First-principles data

crystal, space group, functional, computed band gap [eV]
Zn2V2O7, P-1, HSE06 hybrid DFT, 3.7